Crystal, Space group, System, Theory, Remark, Result
Co8Al3C, P422, on the lattice of W8Al3C, r2SCAN, -, ⟨d_NN⟩ 2.354 Å; Co-site bond length averaged over the 12 nearest neighbours 2.790 Å
Ba2AlTaO6, "Fm-3m, no. 225", -, TASK, doubtful, reciprocal of the direction-averaged inverse hole effective mass 1.243 m_0